CrB-type VB, under uniaxial strain of -2.4% in the [010] direction / r2SCAN meta-GGA (remark: without LO-TO splitting) / top zone-centre optical mode 792 cm-1
cubic Ca<sub>4</sub>Co intermetallic (#221) / HSE06 hybrid DFT (remark: without LO-TO splitting) / top zone-centre optical mode 196 cm-1